Computed values

SevenNet-l3i5 (machine-learned potential) predicts that a PdAuSn2(10-10) slab [#164] (7.3 Å thick film) has a surface energy γ of 0.46 J/m².

DFT (PBEsol) predicts that As substituting for Si in Cr3Si [Pm-3n] (1 in 8) has a substitution energy E_sub of 0.94 eV.

HSE06@PBE gives a substitutional O impurity at the N site (next to 1 Ge and 2 Si) in ordered Ge0.5Si2.5N4 [#82] (substitution level 1/16) a calculated widest gap in the density of states around EF of 2.068 eV, a calculated gap between the highest occupied and lowest unoccupied levels of 1.179 eV, a net magnetic moment of the simulation cell (spin only) of 1 Bohr magnetons and a highest spin magnetic moment among all atomic sites of 0.228 Bohr magnetons.

DFT (PBEsol) gives a SnSeS(110) slab [#74] (10.6 Å thick film) an E_vac − E_VBM of 5.82 eV.

DFT (PBE) predicts that a substitutional Sn impurity at the Bi site in a sheet of BiSbSeTe2 (substitution level 1/4) (remark: doubtful: the moment doesn't fit the electron count, so bands are partly filled on this k-mesh) has a net magnetic moment of the simulation cell (spin only) of 0.774 Bohr magnetons and a highest spin magnetic moment among all atomic sites of 0.105 Bohr magnetons.

DFT (PBEsol) gives a Rb4HCl3(110) slab [#123] (12.9 Å thick film) a calculated minimum direct band gap of 3.137 eV.

DFT (PBEsol) gives a neutral interstitial F atom in ordered Hf0.75Zr0.25O2 [#115] (48-atom simulation cell, with respect to the elemental phases) (remark: doubtful: it includes the strain energy of another functional's geometry) a defect formation enthalpy ΔHf of 0.73 eV.

DFT (PBEsol) gives a CrB-type calcium monosilicide(100) slab [#63] (11.2 Å thick film) a surface energy γ of 1.12 J/m².

DFT (PBE) predicts that AgInSeS [#24] has a density ρ of 5.135 g/cm3, an average nearest-neighbor distance ⟨dNN⟩ of 2.561 Å, an a-axis length of 5.991 Å, a length of lattice vector b of 6.105 Å, a lattice constant c of 11.80 Å and a mean bond length at the Se site for 4-fold coordination of 2.658 Å.

PET-OMat-S (machine-learned potential) gives a neutral Ga vacancy defect (site 1 of 3) in Ga3Al3P2As4 [#156] (36-atom simulation cell, with respect to the elemental phases) a defect formation enthalpy ΔHf of 3.12 eV.

DFT (PBEsol) gives the (11-20) surface of CdInAlO4 [R3m] (6.6 Å film) a CBM depth below vacuum of 4.82 eV.

DFT (PBEsol) gives the (11-20) surface of Zn2SeTe [P3m1] (4.1 Å film) an average nearest-neighbor distance ⟨dNN⟩ of 2.419 Å, a film thickness measured between the outermost atomic centers of 2.756 Å and a smallest interatomic separation of 2.369 Å.

DFT (PBEsol) gives K substituting for Sr in SrB4S7 [Pmn21] (1 in 4) a substitution energy E_sub of 3.10 eV.

revTPSS gives a neutral Na interstitial in NaLiNb2O6 [#146] (40-atom simulation cell, with respect to the elemental phases) (remark: doubtful: it includes the strain energy of another functional's geometry) a defect formation enthalpy ΔHf of 0.45 eV.

PBE+D3(BJ) predicts that a neutral Mg-on-Al antisite defect in MgAl2SiO6 [#164] (cell size N_atoms = 40) has an avg. 1NN radial relaxation around the defect (+ outward, − inward) of 0.104 Å and a largest atomic shift in the host crystal of 0.113 Å.

DFT (PBE) predicts that the (11-20) surface of SiGe [R3m] (13.9 Å film, hydrogen-capped) has an E_vac − E_VBM of 4.50 eV.